hexagonal zinc telluride (ZnTe) in P6₄22; HSE06; unit-cell parameter a: 4.313 Å; lattice parameter c: 9.731 Å
rhombohedral calcium yttrium tin oxide (CaY₂SnO₆) in R3, substitutional Zn impurity at the Ca site, site fraction 1/4; r2SCAN; unit-cell parameter a: 5.647 Å; lattice parameter c: 14.92 Å; average nearest-neighbor distance at the 6-coordinate dopant site: 2.368 Å; ΔV_atom/V_atom: -1.062 %
monoclinic Hg₃CdS₂Te₂ in Cm; r2SCAN; unit-cell parameter a: 7.648 Å; unit cell dimension b: 4.418 Å; lattice parameter c: 14.69 Å; ρ: 7.021 g/cc; mean distance to the closest neighbouring atom: 2.638 Å; average distance between S and its 4 nearest neighbours: 2.622 Å
rhombohedral cesium thallium chloride (CsTlCl₂) in R3m, substitutional Cd impurity at the Tl site, Cd doping level: 14.3%; PBEsol; unit-cell parameter a: 4.568 Å; lattice parameter c: 23.62 Å; average nearest-neighbor distance at the 6-coordinate dopant site: 3.139 Å; ΔV_atom/V_atom: -0.690 %
orthorhombic lanthanum palladium gold antimonide (La₂Pd₄AuSb₃) in C222, substitutional Cu impurity at the Pd site (site 2 of 3), site fraction 1/12; PBEsol; unit-cell parameter a: 6.339 Å; unit cell dimension b: 6.420 Å; lattice parameter c: 10.60 Å; average nearest-neighbor distance at the 4-coordinate dopant site: 2.620 Å; ΔV_atom/V_atom: -0.610 %
monoclinic cadmium mercury zinc telluride (Cd₃Hg₄ZnTe₈) in Pm; r2SCAN; unit-cell parameter a: 7.973 Å; unit cell dimension b: 4.605 Å; lattice parameter c: 15.26 Å
monoclinic zirconium tin selenide (Zr₂Sn₃Se₁₀) in C2/m; HSE06+D3; unit-cell parameter a: 23.38 Å; unit cell dimension b: 3.793 Å; lattice parameter c: 9.240 Å; ρ: 5.540 g/cc; mean distance to the closest neighbouring atom: 2.669 Å; interaxial angle β in the conventional cell: 103.6 °
rhombohedral Pb₇S₆Se in R3̄; r2SCAN; unit-cell parameter a: 11.23 Å; lattice parameter c: 10.41 Å
UIr2 in Fd-3m; PBEsol; unit-cell parameter a: 7.430 Å; vs experiment: a = 7.494 Å (MgCu2 type)
tetragonal hafnium germanide (Hf₃Ge₂) in P4/mbm, substitutional In impurity at the Hf site (4-fold site), site fraction 1/18; r2SCAN; unit-cell parameter a: 7.118 Å; lattice parameter c: 3.701 Å; average nearest-neighbor distance at the 4-coordinate dopant site: 2.859 Å; ΔV_atom/V_atom: 0.062 %
tetragonal titanium nickel silicide (TiNi₅Si) in P4/mmm, substitutional Fe impurity at the Ni site (12-fold site), site fraction 1/20; r2SCAN; unit-cell parameter a: 3.597 Å; lattice parameter c: 6.325 Å; average nearest-neighbor distance at the 12-coordinate dopant site: 2.529 Å; ΔV_atom/V_atom: -0.141 %
monoclinic ordered HfS₁.₂Se₀.₈ in C2/m; r²SCAN+D3(BJ); unit-cell parameter a: 13.65 Å; unit cell dimension b: 3.683 Å; lattice parameter c: 14.16 Å